Task: estimate the DFT (PBEsol) result for InAlPSb (space group P-4m2).
Answer: G_VRH 29.55 GPa, polycrystalline Young's modulus (Hill) 76.13 GPa, C11 107.3 GPa, C12 27.40 GPa, C13 45.97 GPa and C33 85.36 GPa

Q: What does DFT (PBEsol) give for O₄PtSe (space group I-4) (remark: doubtful: two programs disagree under PBEsol)?
A: The average lattice thermal conductivity at room temperature is 8.761 W m-1 K-1, the κ_lat ⊥ c at room temperature is 11.62 W m-1 K-1, the lattice thermal conductivity κL along c at room temperature is 3.052 W m-1 K-1 and the isotopically pure lattice thermal conductivity κ_pure at room temperature, averaged over x, y and z is 8.799 W m-1 K-1.

Task: estimate the optB86b-vdW result for CHf₄NSi₂ (space group P-3m1).
Answer: formation energy -1.05 eV per atom

Q: What does DFT (PBEsol) give for RuCo₂Ga₃ intermetallic (space group P4/mmm)?
A: The formation energy is -0.32 eV per atom.

Q: What does DFT (r2SCAN) give for AsO₄Sb (space group I4₁md)?
A: The lowest q = 0 optical phonon frequency ν_opt (minus sign if imaginary) is -154.8 cm-1.

Task: estimate the EAM (force field) result for AgAl₇ intermetallic (space group Fm-3m).
Answer: mean atomic volume 16.6 A^3/atom

Q: What does DFT (PBEsol) give for HgS₃SnTe₂Zn₃ (space group Cm)?
A: The theoretical electronic band gap is 0.78 eV.

Task: estimate the BLYP+D3(BJ)-ATM result for the beryllium zinc telluride BeZn₃Te₄ (space group P-43m) (biaxially strained by +3% in the (001) plane, cell otherwise fixed).
Answer: static relative permittivity 11.5